Computed values

[HISS] Gd₂SCl₄ (C2/c, no. 15), (001) face, film thickness 6.8 Å: maximum spin magnetic moment on a single atom = 7.004 μB
[HISS] Mg2Sc2MnS6, (110) film, about 10 Å thick (on the ordered crystal's own axes): maximum spin magnetic moment on a single atom = 4.478 μB
[rMGGAC] Bi₄Fe₈SO₁₇ (Pm, no. 6) (remark: not the ground state): maximum spin magnetic moment on a single atom = 4.231 μB
[LDA+U] InCrS₃ (Cmc2₁, no. 36), 2D form, 1-layer: maximum spin magnetic moment on a single atom = 3.163 μB
[HISS] MgCoF₄ (Cmmm, no. 65), O_F center (next to 1 Co and 2 Mg), +1% equibiaxial strain parallel to (001), a {001} plane of the underlying tetragonal lattice, O doping level 6.25% (remark: doubtful: the result may have an error that comes from the set-up or the analysis): maximum spin magnetic moment on a single atom = 2.884 μB
[WC] H2NiSeO5 (C2/c): maximum spin magnetic moment on a single atom = 1.618 μB
[r2SCAN meta-GGA] GdRuO₄ (P2₁/c, no. 14), (001) face, film thickness 3.6 Å (remark: not the ground state): maximum spin magnetic moment on a single atom = 6.756 μB
[HSE06 hybrid DFT] CdCo₂F₆ (P3̄1m, no. 162), (101̄1) face, film thickness 13.2 Å: maximum spin magnetic moment on a single atom = 2.735 μB
[HSE06 hybrid DFT] K₂VBr₆, film with its surfaces parallel to the (111) planes, thickness t ≈ 12 Å (ordered-cell indices): maximum spin magnetic moment on a single atom = 1.062 μB
[r2SCAN meta-GGA] FeBi₂F₈ (C2/m, no. 12), (100) face, film thickness 9.3 Å: maximum spin magnetic moment on a single atom = 3.379 μB
[r2SCAN+rVV10] K₂MnCl₄Br₂ (I4/mmm, no. 139): maximum spin magnetic moment on a single atom = 3.059 μB
[r2SCAN meta-GGA] NiCN₂ (Cmcm, no. 63): maximum spin magnetic moment on a single atom = 1.422 μB
[HSE12] Rb₂ReI₆ (Fm3̄m, no. 225), (111) face, film thickness 13.0 Å (remark: not the ground state): maximum spin magnetic moment on a single atom = 2.465 μB
[GGA-PBEsol] ordered Ga₀.₈₇₅Al₀.₁₂₅P₀.₂₅Sb₀.₇₅ (Cm, no. 8), Ge_Ga center (site 4 of 7), substitution level 1/21: maximum spin magnetic moment on a single atom = 0.109 μB
[r2SCAN meta-GGA] MnPdO₄ (P1̄, no. 2): maximum spin magnetic moment on a single atom = 2.520 μB
[r2SCAN meta-GGA] Ca₂MnSbO₆ (C2/m, no. 12) (remark: not the ground state): maximum spin magnetic moment on a single atom = 3.435 μB